Calculated properties

the bimolecular gas-phase exchange TaF5 + Al(CH3)3 → Ta(CH3)F4 + Al(CH3)2F was studied in ωB97X-D3(BJ), where its relative entropy ΔS of the singlet TS in step 2 of 2 at 298 K and 1 bar (separated reactants as zero) equals -180.5 J/(mol K) and its zero-point part of the activation enthalpy with respect to the separated reactants in step 2 of the 2-step singlet mechanism equals 7.4 kJ/mol.
initially bare Al(111), after adsorbing 1.2 Br per nm² (0.83 nm² cell) was studied in r2SCAN+rVV10, where its N_broken (back bonds, per cell) equals 0.0.
The reaction [CHO2]* + HfCp(NMe2)3 → NMe2* + [CHO2]Hf(C5H5)(NMe2)2* (HfCp(NMe2)3 = (cyclopentadienyl)tris(dimethylamido)hafnium) at a full inhibitor layer of HCOOH (bound by HCOOH → CHO2* + ½ H2; 6.7 per nm²), less one molecule per cell, on Cu (111), bare (1.48 nm² cell) was studied in r2SCAN+rVV10 (remark: an unconfirmed saddle), where its q_B(reacting Cu, TS) from Bader charge analysis equals 0.22 e, its q_B(reacting O, TS) from Bader charge analysis equals -1.29 e, its q_B(reacting Hf, TS) from Bader charge analysis equals 2.40 e and its q_B(reacting N, TS) from Bader charge analysis equals -1.09 e.
Within ωB97M-V without VV10//ωB97X-D3(BJ), gaseous SiF3 (name: silicon trifluoride) (remark: not checked against measurements) is found to have an α_iso (static, electronic) of 3.96 Å³.
Within ωB97M-V//ωB97X-D3(BJ), the gas-phase dissociation NEtMe⁺ (rearranged) → CH3NCHCH3⁺ + H (parent molecule: ethylmethylaminyl radical) (remark: not checked against measurements) is found to have a 0 K dissociation energy of 4.75 eV.
The reaction B-N + HF → B-F + H-N of one molecule with one B-N bond in a-SiBCN containing 8 at.% H (Si28B24N54C8H10 cell) (at one 1.46 Å bond picked as typical, with the attacked B bonded to 3 N, and the leaving N to 1 B and 2 Si at angles of 81° and 83° to the bond, in the product) was studied in r2SCAN+rVV10 (remark: the glass is a bond-switching model; other bonds change too), where its B(attacked)–N(leaving) distance equals 2.86 angstrom, its d(B–F) between the attacked atom and the F from the molecule equals 1.36 angstrom, its F(molecule)–H(transferred) distance equals 4.22 angstrom and its leaving N–transferred H separation equals 1.01 angstrom.
Within hybrid DFT (HSE06), the N-for-O substitution in amorphous In-Zn oxide with 1 In to every 1 Zn (at an O site originally bonded to In at 2.08 Å, In at 2.09 Å, In at 2.26 Å, In at 2.33 Å, Fermi level at the conduction band minimum, against ½N2 and ½O2) (remark: a learned potential made the glass; not checked against measurements, and a related check on crystals missed; one site in one model; includes a lasting rearrangement of the glass) is found to have a formation energy of the defect in the -1 charge state of 4.52 eV.
Within LAK on r2SCAN geometries, a Ga atom (bonded to 4 O; 2.99 Å from the defect) at interstitial H (charge -1; as H on metal; nearest metals Ga at 1.6 Å, Ga at 2.1 Å, Ga at 3.0 Å, Ga at 3.1 Å and Zn at 3.3 Å) in amorphous gallium-zinc oxide (5:1 Ga:Zn) (remark: such values missed their lab check; a learned potential made the glass; usually not the lowest form at this charge; includes a lasting rearrangement of the glass) is found to have a ⁷¹Ga quadrupolar coupling constant C_Q of 14.7 MHz.